First-principles data

formula, space group, functional, remark, energy above hull (E_hull) [meV per atom], density [g cm⁻³], net magnetisation without the 4f contribution [μB per formula unit]
rhombohedral Ho6NpO12, "R-3, rhombohedral", DFT (r2SCAN), 4f levels left out, 0.0, 9.04, 1